First-principles data

According to PBEsol, TlSe-type InS2Tl has a lowest optical phonon at the zone centre (negative if imaginary) of 13.07 cm⁻¹.
According to rVV10, ordered SrCd0.5Zn0.5OS (P3m1) has a lowest optical phonon at the zone centre (negative if imaginary) of 55.41 cm⁻¹.
According to r2SCAN, BiCsTe2 (R3m) has a lowest optical phonon at the zone centre (negative if imaginary) of 41.81 cm⁻¹.
According to HSE06, CaAgSn2 (P4/nmm) has a lowest optical phonon at the zone centre (negative if imaginary) of 15.87 cm⁻¹.
At the SevenNet-0 (machine-learned potential) level, AsLa5N4 (Immm) shows a lowest optical phonon at the zone centre (negative if imaginary) of -104.7 cm⁻¹.
At the MACE-MPA-0 (machine-learned potential) level, AcInOSe2 (P4/nmm) shows a lowest optical phonon at the zone centre (negative if imaginary) of -58.74 cm⁻¹.
According to SevenNet-l3i5 (machine-learned potential), PdGa6 (P4/mmm) (remark: doubtful: it relaxed to a cell whose proportions differ from the given one's by over 8%) has a lowest optical phonon at the zone centre (negative if imaginary) of -45.68 cm⁻¹.
At the PBEsol level, AlCuNb (Imma) shows a lowest optical phonon at the zone centre (negative if imaginary) of 113.9 cm⁻¹.